When a substitutional selenium impurity at the tellurium site (Se_Te) (site 1 of 2) in ordered SnS1.5Te0.5 (P1, triclinic) (1 in 4) is calculated with optB86b-vdW (remark: doubtful: it includes the strain energy of another functional's geometry), the substitution energy E_sub is -0.48 eV. We ran r²SCAN+SOC on a substitutional mercury impurity at the gallium site (Hg_Ga) in ScAuGa (P-6m2, hexagonal) (1 in 12) (remark: doubtful: it includes the strain energy of another functional's geometry) and found that its substitution energy E_sub is 0.82 eV. We ran DFT-LDA on a substitutional copper impurity at the cadmium site (Cu_Cd) in Cd3Zn4Se7 (R3, rhombohedral) (1 in 6) (remark: doubtful: it includes the strain energy of another functional's geometry) and found that its substitution energy E_sub is 1.31 eV. We ran SOGGA11 on Si substituting for Ge in Ni5CuGe2 (Pbam) (1 in 8) (remark: doubtful: it includes the strain energy of another functional's geometry) and found that its substitution energy E_sub is -0.09 eV. We ran SG4 on Ti substituting for Nb (7-fold site) in Nb3B4 (C2/m) (1 in 15) (remark: doubtful: it includes the strain energy of another functional's geometry) and found that its substitution energy E_sub is -0.51 eV. When a substitutional copper impurity at the silver site (Cu_Ag) in AgGa2Se4 (P-42m, tetragonal) (1 in 4) is calculated with SevenNet-l3i5 (machine-learned potential), the substitution energy E_sub is -0.25 eV. When a substitutional phosphorus impurity at the selenium site (P_Se) in Ni3InSnSe2 (R-3m, rhombohedral) (1 in 8) is calculated with HSE06 hybrid DFT, the substitution energy E_sub is 0.17 eV. We ran HSE06 hybrid DFT on a substitutional bismuth impurity at the selenium site (Bi_Se) (site 3 of 5) in Pb2Sn4SSe5 (P1, triclinic) (1 in 10) and found that its substitution energy E_sub is 1.80 eV. When a substitutional antimony impurity at the zinc site (Sb_Zn) in Zn2HfO4 (C2/m, monoclinic) (1 in 10) is calculated with HSE06 hybrid DFT, the substitution energy E_sub is 3.45 eV. When a substitutional rhenium impurity at the aluminum site (Re_Al) in B2 RuAl (Pm-3m, cubic) (1 in 16) is calculated with SevenNet-0 (machine-learned potential), the substitution energy E_sub is 1.10 eV. When a substitutional silver impurity at the tantalum site (Ag_Ta) in C15 TaCr2 (1 in 8) is calculated with DFT (PBEsol), the substitution energy E_sub is 1.94 eV. When a substitutional oxygen impurity at the sulfur site (O_S) (site 2 of 3) in La3CuSiS7 (P63, hexagonal) (1 in 14) is calculated with r²SCAN+D3(BJ)-ATM (remark: doubtful: it includes the strain energy of another functional's geometry), the substitution energy E_sub is -0.83 eV. We ran r2SCAN meta-GGA on Au substituting for Pt (site 1 of 4) in V2Pt9Ag (P4/mmm) (1 in 18) and found that its substitution energy E_sub is 0.03 eV. We ran SevenNet-l3i5 (machine-learned potential) on a substitutional tin impurity at the antimony site (Sn_Sb) in Sr2Ti2Sb2OF2 (I4/mmm, tetragonal) (1 in 8) and found that its substitution energy E_sub is 0.80 eV. We ran DFT (PBEsol) on a substitutional germanium impurity at the carbon site (Ge_C) (site 1 of 4) in ordered Sn0.125Si0.875C (C2, monoclinic) (1 in 24) (remark: doubtful: the cell isn't fully relaxed) and found that its substitution energy E_sub is 3.26 eV. When Al substituting for Si in TaCoSi (Pnma) (1 in 8) is calculated with MACE-MPA-0 (machine-learned potential), the substitution energy E_sub is 1.38 eV.